First-principles data

Q: What does HSE06 give for MgScNO in No. 123 (uniaxially strained by +2.4% along [001])?
A: The calculated bandgap is 1.96 eV.

Q: What does r2SCAN give for Ca$_4$AsSbO in No. 107 (+0.8% equibiaxial strain in (100))?
A: The calculated bandgap is 1.48 eV.

Q: What does r2SCAN+SOC give for Ta$_2$VB$_4$ in No. 71?
A: The calculated bandgap is 0.00 eV.

Task: estimate the HSE06 result for VH in No. 66.
Answer: calculated bandgap 0.00 eV

Task: estimate the PBEsol result for LiLa$_2$CuO$_2$Se$_2$ in No. 115.
Answer: calculated bandgap 1.87 eV

Task: estimate the PBEsol result for ScCu$_4$Au in No. 216 (constrained to the ScNi$_4$Au lattice).
Answer: calculated bandgap 0.00 eV

Task: estimate the HSE06 result for VPd$_2$Pt in No. 123 (-2.4% equibiaxial strain in (100)).
Answer: calculated bandgap 0.00 eV

Task: estimate the PBEsol result for Si3CO8 in P1.
Answer: calculated bandgap 6.05 eV

Q: What does HSE06 give for In$_3$Al$_2$P$_3$As$_2$ in No. 160?
A: The calculated bandgap is 1.47 eV.

Task: estimate the PBEsol result for B$_2$NP in No. 156 (external pressure of 8 GPa).
Answer: calculated bandgap 0.00 eV

Q: What does HSE06 give for Ni2Fe3 in Immm (remark: doubtful: it relaxed to a cell whose proportions differ from the given one's by over 8%)?
A: The calculated bandgap is 0.00 eV.

Task: estimate the WC result for CuAl in No. 191.
Answer: calculated bandgap 0.00 eV
Measurements on CuAl (C2/m) find a band gap of 0 eV (metallic, no gap).

Task: estimate the HSE06 result for Pt$_2$FePd$_5$ in No. 139.
Answer: calculated bandgap 0.00 eV

Task: estimate the HSE06 result for Ag$_3$In$_3$TeSe$_5$ in No. 8 (remark: doubtful).
Answer: calculated bandgap 0.27 eV

Q: What does HISS give for In$_5$Al$_2$GaN$_8$ in No. 8?
A: The calculated bandgap is 2.23 eV.

Q: What does AM05 give for zinc-blende SrO in F-43m?
A: The calculated bandgap is 2.62 eV.
Measurements on SrO (Fm-3m) find a band gap of 6.0 eV.

Task: estimate the DD-r2SCANH result for K$_3$NaSiCN$_4$ in No. 8.
Answer: calculated bandgap 3.77 eV

Q: What does r2SCAN give for Sc3Se2S2 in C2/m (+3% biaxial strain in the (001) plane, other dimensions held)?
A: The calculated bandgap is 0.00 eV.

Task: estimate the HSE06 result for KLuO$_2$ in No. 194 (shear strain of +6.75% between the [1$\bar{1}$00] and [11$\bar{2}$0] directions).
Answer: calculated bandgap 5.21 eV

Q: What does LDA give for K$_2$RbLaI$_6$ in No. 146?
A: The calculated bandgap is 3.34 eV.

Task: estimate the DD-RSH-CAM result for C$_2$Cl$_4$S$_2$ in No. 14 (external pressure of 6 GPa).
Answer: calculated bandgap 4.92 eV

Q: What does MN12-SX give for CaMoSe4 in I41/a (on the lattice of SrMoSe4)?
A: The calculated bandgap is 1.00 eV.

Q: What does optB88-vdW give for LuLi3As2 in P-3m1, trigonal?
A: The calculated bandgap is 0.19 eV.

Task: estimate the HSE06 result for LiTaO$_2$ in No. 194.
Answer: calculated bandgap 2.70 eV